DFT results

Compound; Case; Method; Remark; Result
α-quartz SiO₂(0001) with 9.7 geminal silanol groups per nm²; reaction O-H* + InMe3 → O-InMe2* + CH4 (first ligand exchange), 1.44 nm² surface cell; rev-vdW-DF2//r2SCAN+rVV10; not checked against measurements; "adsorption energy of the reactant before it reacts (negative values mean binding) -0.57 eV; reaction energy from separated reactants to separated products -1.88 eV; energy of the adsorbed products relative to the separated reactants, before desorption -2.02 eV; E_des of the gaseous product 0.14 eV"
fluorinated monoclinic HfO2(-111), with 18.3 F per nm²; ligand transfer F* + In(CH3)3 → CH3* + InF(CH3)2, which hands CH3 to a top Hf atom (originally bonded to 5 F and 3 O), 1.31 nm² cell; RPBE//r2SCAN+rVV10; "not checked against measurements; the starting site has a lower form; the surface is metastable, as it has a lower form"; "ΔE_ads before reaction (negative if bound) 0.29 eV; reaction energy from the separated reactants to the separated products 1.12 eV; ΔE from separated reactants to adsorbed products, prior to desorption -0.54 eV; desorption energy (E_des) of the gas-phase product 1.66 eV"
(0001)-oriented beta-Si₃N₄ with surface concentrations of 6.0 NH₂/nm2 and 6.0 NH/nm2; reaction N-H* + Y(MeCp)3 → N-Y(MeCp)2* + MeCpH (first ligand exchange), 1.50 nm² supercell; rev-vdW-DF2//r2SCAN+rVV10; not checked against measurements; "ΔE_ads of the pre-reaction complex (negative when bound) -0.92 eV; reaction energy from separated reactants to separated products 0.58 eV; ΔE_rxn (separated reactants → separated products, best site found) 0.32 eV; reaction energy ΔE_r before product desorption, referenced to the separated reactants 0.05 eV; desorption energy E_des of the gaseous product 0.53 eV"
LaCl3(10-10); ligand transfer Cl* + Sn(acac)2 → acac* + SnCl(acac), which hands acac to a top La atom (originally bonded to 8 Cl), 1.96 nm² cell; r2SCAN+rVV10; not checked against measurements; "ΔE_ads before reaction (negative if bound) -1.18 eV; reaction energy from the separated reactants to the separated products -0.72 eV; ΔE from separated reactants to adsorbed products, prior to desorption -1.55 eV; desorption energy (E_des) of the gas-phase product 0.84 eV"
H-terminated Si(111) (one H per surface Si atom); etch step (*Si)3Si(CH3) + H2O(g) → (*Si)2Si(CH3)(OH) + *SiH (H2O breaking the Si-Si back bond), 1.15 nm² surface cell; HSE06-D3(BJ)//r2SCAN+rVV10 with a ωB97M-V cluster correction; not checked against measurements; "ΔE_ads prior to reaction (< 0 when bound) -0.11 eV; energy of the product state with respect to the non-interacting reactants 0.19 eV"
bare MgO(100); reaction ZnEt2 → ZnEt* + Et* (dissociative adsorption), 1.41 nm² cell; RPBE//r2SCAN+rVV10; not checked against measurements; adsorption energy of the reactant before it reacts (negative values mean binding) 0.32 eV
hydroxylated m-ZrO₂(001) slab carrying 7.5 bridging OH groups per square nanometre; reaction O-H* + Ti(NMe2)4 → O-Ti(NMe2)3* + HNMe2 (first ligand exchange), 1.07 nm² supercell; RPBE//r2SCAN+rVV10; "not checked against measurements; crowded by its periodic images"; ΔE_ads of the pre-reaction complex (negative when bound) 1.84 eV
bare (10-10)-oriented wurtzite ZnO substrate; reaction SiH2(NEt2)2 → SiH2(NEt2)* + NEt2* (dissociative adsorption), 1.34 nm² surface cell; rev-vdW-DF2//r2SCAN+rVV10; not checked against measurements; "adsorption energy of the reactant before it reacts (negative values mean binding) -2.62 eV; overall reaction energy, from the separated reactants to the product -1.72 eV; ΔE_rxn from the separated reactants to the product, at the most favourable site found -1.92 eV"
unpassivated clean InAs(110) surface; "reaction PH2C(CH3)3(g) → PHC(CH3)3* + H* (dissociative adsorption; PHC(CH3)3 goes to the In atom and H to the As atom) at two bonded surface atoms (bare In and bare As), 1.57 nm² surface cell"; rev-vdW-DF2//r2SCAN+rVV10; not checked against measurements; "adsorption energy of the reactant before it reacts (negative values mean binding) -0.91 eV; overall reaction energy, from the separated reactants to the product -0.41 eV"
otherwise uncovered (10-10) surface of AlN; "reaction H2(g) + Cl* → H* + HCl(g) (exchange with a surface group; the molecule's H atom bonds to the surface group's Cl atom, and the rest of the molecule stays on the surface) at a surface Al atom, neighbouring N capped by H, 1.23 nm² simulation cell"; HSE06-D3(BJ)//r2SCAN+rVV10; not checked against measurements; "adsorption energy of the reactant before it reacts (negative values mean binding) -0.35 eV; reaction energy from separated reactants to separated products 2.43 eV"
clean (2×2)-reconstructed InN(000-1) with indium adatoms; "reaction GeH4(g) → GeH3* + H* (dissociative adsorption; GeH3 goes to the In adatom and H to the N rest atom) at an adatom and the nearest rest atom (bare In and bare N), 1.30 nm² surface cell"; r2SCAN+rVV10; not checked against measurements; "adsorption energy of the reactant before it reacts (negative values mean binding) -0.39 eV; overall reaction energy, from the separated reactants to the product -3.21 eV"
Ge(100)-(2×1), with one Br on each dimer atom; etch step Br2(g) → Br (on a further Ge) + Br (on the site's neighbour Ge and the site's own Ge), with the surface's Ge-Ge (the named bond) parted (the first reaction of Br2 near the Ge-Ge back bond of (*Ge)2(*GeBr)GeBr), 1.28 nm² cell; r2SCAN+rVV10; not checked against measurements; "ΔE_ads prior to reaction (< 0 when bound) -0.26 eV; energy of the product state with respect to the non-interacting reactants -0.28 eV"
pristine GaAs(110); etch step CHF3(g) → CHF2 (on 1 As) + F (on 1 Ga) (CHF3 breaking its C-F bond), 1.35 nm² surface cell; rev-vdW-DF2//r2SCAN+rVV10; not checked against measurements; "ΔE_ads prior to reaction (< 0 when bound) -0.22 eV; energy of the product state with respect to the non-interacting reactants -0.62 eV"
surface site with coordination number 5 on α-AlF₃(01-12); ligand transfer F* + SiBr4 → Br* + SiFBr3, which hands Br to a top Al atom (originally bonded to 5 F), 1.92 nm² surface cell; rev-vdW-DF2//r2SCAN+rVV10; not checked against measurements; "ΔE_ads before reaction (negative if bound) -0.46 eV; ΔE from separated reactants to adsorbed products, prior to desorption -0.19 eV"
LiF (100); ligand transfer F* + SiF2Cl2 → Cl* + SiF3Cl, which hands Cl to a top Li atom (originally bonded to 5 F), 1.18 nm² surface cell; RPBE//r2SCAN+rVV10; not checked against measurements; "ΔE_ads before reaction (negative if bound) 0.24 eV; reaction energy from the separated reactants to the separated products -0.02 eV; ΔE from separated reactants to adsorbed products, prior to desorption 0.24 eV; desorption energy (E_des) of the gas-phase product -0.26 eV"
bare InP(111)A(2×2) slab; "reaction SiH4(g) → SiH3* + H* (dissociative adsorption; SiH3 goes to the P atom and H to the In atom) at two bonded surface atoms (bare In and bare P), 1.80 nm² surface cell"; HSE06-D3(BJ)//r2SCAN+rVV10; not checked against measurements; "adsorption energy of the reactant before it reacts (negative values mean binding) -0.32 eV; overall reaction energy, from the separated reactants to the product -0.25 eV; ΔE_rxn from the separated reactants to the product, at the most favourable site found -0.57 eV"